## NiPd3 [I4/mmm, #139]
r2SCAN results
maximum local moment m_max: 1.11 μB
spontaneous magnetization: 0.40 T
absolute DOS spin polarization at E_F: 75 %
ferromagnetic stabilization energy relative to the lowest competing magnetic order: 35 meV per magnetic atom